Computed values

PBEsol on HSE06 geometries predicts that the Ti_Hf-Fᵢ complex in m-hafnium oxide (charge -2, spin 1/2, about C1 symmetry, nucleus: Hf with 7 O at 2.02 to 2.27 Å, 3.34 Å from the atom with the most spin) has a spin-up minus spin-down electron count in the atom's Voronoi cell of 0.005 electrons.
r2SCAN on HSE06 geometries predicts that the P_Si-V_Si complex in beta-silicon carbide (3C polytype, charge 0, spin 3/2, about Cs symmetry, nucleus: Si with 4 C at 1.84 to 1.90 Å, 1.84 Å from the atom with the most spin, mean of 2 alike) has a spin-up minus spin-down electron count in the atom's Voronoi cell of 0.006 electrons.